Simulation summary

Compound  Case  Method  Ground-state QTAIM charge of Hf [e]  Bader atomic charge q(Hf) in the core-hole final state, hole charge counted [e]  CLS_max − CLS_min for Hf 4f7/2 over like atoms (initial state) [eV]
bare m-HfO2(-111) surface  surface Hf atom (bonded to 6 O, and to F of the adsorbate; 1.3 Å below the adsorbate-free surface's top heavy atom; one of 2 alike) beside intact adsorbed BF3, at a coverage of 0.76/nm²  r²SCAN on r²SCAN+rVV10 geometries  2.67  2.81  0.09